Simulation summary

At the DFT-r2SCAN level, Na4Ca4AsP3 [P-43m] shows a volume of 26.2 Å³ per atom. According to DFT-r2SCAN, AgNbMoAl [P4mm] has a volume of 16.9 Å³ per atom.